Simulation summary

DFT-LDA run on BiTeS [C2/m, no. 12], +3.6% [010] uniaxial strain, lateral dimensions fixed finished: computed energy gap = 0.00 eV
r²SCAN run on V2CSi [Pmn21] finished: dimensionless electron–phonon coupling λ_el-ph = 0.341, mean free path l_e of conduction electrons at 300 K = 4.580 nm
BLYP run on NbVFe [Imma], -2.4% biaxial strain in the (010) plane finished: computed energy gap = 0.00 eV
HSE run on TiHfTaSe6 [P3m1] finished: computed energy gap = 0.00 eV
HSE run on MgGe2I6 [C2/m, no. 12] finished: computed smallest valence-to-conduction band gap at the same k-point = 3.020 eV
HSE run on In3AlN3As [Pmm2, no. 25] finished: volume = 16.8 A^3/atom
GGA-PBEsol run on MgHgZn2S4 [P-4m2, no. 115] finished: E_form = -0.80 eV atom⁻¹
GGA-PBEsol run on Li2NaInCl6 [R3, no. 146] finished: arithmetic mean of the Voigt and Reuss shear moduli = 11.96 GPa, Young's modulus (Voigt–Reuss–Hill average) = 31.20 GPa, elastic stiffness coefficient c11 = 43.42 GPa, elastic stiffness coefficient c12 = 19.91 GPa, elastic stiffness coefficient c13 = 16.88 GPa
GGA-PBEsol run on Re3Ga [Fm-3m, no. 225], at the lattice parameters of Mn3Ga finished: lowest optical phonon frequency at Γ (imaginary shown as negative) = 184.9 1/cm
AM05 run on hexagonal WSi2 [P6222, no. 180], ε_biax = +2% in the (10-10) plane finished: lowest optical phonon frequency at Γ (imaginary shown as negative) = 147.3 1/cm
GGA-PBEsol run on BaPb2O3 [Immm, no. 71] finished: E_form = -1.57 eV atom⁻¹
DFT-LDA run on Ti2S3 [C2/m], on the lattice of Sc2S3 finished: computed energy gap = 0.00 eV